DFT results

| Crystal | Symmetry | Case | Functional | Result |
|---|---|---|---|---|
| Ag3Ge2Si3P6 | I-43m | neutral Ag vacancy, Ag-rich | r2SCAN | defect formation enthalpy ΔHf 0.86 eV |
| LaNi2Al3 (100) surface | Cmcm | non-spin-polarized | r2SCAN | surface energy σ 1.49 J/m2 |
| LiGdHg2Cd12S16 | Cm | - | r2SCAN+rVV10 | theoretical density 5.12 g/cm³; energy relative to competing phases 57 meV atom⁻¹; E_coh per atom 3.08 eV per atom |
| NiPtO3 | R3c | - | r2SCAN+U | calculated bandgap 1.48 eV |